Calculated properties

With DFT-r2SCAN, we obtain for monoclinic Fe2Mn2Ba4O9 [#5] a magnetization M of 0.0 μB per atom.